Calculated properties

amorphous Si3N4 with 4.3 NH2 and 4.3 NH per nm², trichloro(cyclopentadienyl)hafnium adsorbed on a full inhibitor layer of acetic acid (bound by AcOH + NH2* → C2H3O2* + NH3; 4.3 per nm²), less one molecule per cell,, 1.16 nm² cell, gas at 10 Pa by transition-state theory on rev-vdW-DF2//r2SCAN+rVV10 (remark: not checked against measurements; one patch of a glass that a learned potential made; the slab has a lower form; with estimated vibrations) -> log10 of the equilibrium site occupancy (fraction of sites) by the intact molecule at 250 °C, neglecting reactions -4.1
a-SiO$_{2}$ with an OH site density of 4.1 sites/nm², bis(2,4-dimethylpentadienyl)ruthenium adsorbed on a full inhibitor layer of (dimethylamino)trimethylsilane (bound by SiMe3(NMe2) + H* → SiC3H9* + C2H7N; 2.8 per nm²), less one molecule per cell,, lateral cell area 1.45 nm², under 10 Pa of gas by transition-state theory on ωB97M-V//r2SCAN+rVV10 (remark: not checked against measurements; one patch of a glass that a learned potential made; the slab has a lower form; with estimated vibrations) -> log10 of the equilibrium site occupancy (fraction of sites) by the intact molecule at 250 °C, neglecting reactions -7.7